When AlVO4-type aluminum orthophosphate is calculated with the RPA on two polymorphs, the random-phase approximation (RPA) correction to the energy with respect to the initial structure is 0.0 meV/atom and the energy above the starting polymorph (RPA) is 0.0 meV/atom.